DFT results

formula, space group, method, result
Y5As3, P6_3/mcm, DFT (r2SCAN), Y–As nearest-neighbor distance 2.88 Å
RuBrF3, Cmmm, r²SCAN+rVV10, Ru–F nearest-neighbor distance 1.86 Å; Ru–Br nearest-neighbor distance 2.45 Å
Co2SbBr8, C2/m, r²SCAN+U+rVV10, Co–Br nearest-neighbor distance 2.32 Å; Sb–Br nearest-neighbor distance 2.72 Å
RbNaPoCl6, P312, r²SCAN+rVV10, Po–Cl nearest-neighbor distance 2.61 Å; Na–Cl nearest-neighbor distance 2.77 Å; Rb–Cl nearest-neighbor distance 3.24 Å
LiPuO2(PO4), P-1, DFT (r2SCAN), P–O nearest-neighbor distance 1.52 Å; Pu–O nearest-neighbor distance 1.75 Å; Li–O nearest-neighbor distance 2.00 Å
Li2Ca2P6O18·8H2O, P-1, DFT (r2SCAN), H–O nearest-neighbor distance 0.97 Å; P–O nearest-neighbor distance 1.48 Å; Li–O nearest-neighbor distance 2.04 Å; Ca–O nearest-neighbor distance 2.33 Å
Ag2SbTeSe4, C2/c, DFT (r2SCAN), Ag–Se nearest-neighbor distance 2.63 Å; Te–Se nearest-neighbor distance 2.80 Å; Sb–Se nearest-neighbor distance 2.90 Å
AgCrZrS4, P2/m, DFT (r2SCAN), Cr–S nearest-neighbor distance 2.46 Å; Zr–S nearest-neighbor distance 2.55 Å; Ag–S nearest-neighbor distance 2.64 Å
Tl2Ce2NpS6, C2/m, r²SCAN+rVV10, Np–S nearest-neighbor distance 2.71 Å; Ce–S nearest-neighbor distance 2.83 Å; Tl–S nearest-neighbor distance 3.21 Å
Ca2LaAu3, Cmmm, DFT (r2SCAN), Ca–Au nearest-neighbor distance 3.14 Å; La–Au nearest-neighbor distance 3.17 Å
Zn2P4O12·8H2O, P-1, DFT (r2SCAN), H–O nearest-neighbor distance 0.97 Å; P–O nearest-neighbor distance 1.47 Å; Zn–O nearest-neighbor distance 2.01 Å
RbNiVO4, R-3, r²SCAN+U, V–O nearest-neighbor distance 1.69 Å; Ni–O nearest-neighbor distance 2.06 Å; Rb–O nearest-neighbor distance 2.90 Å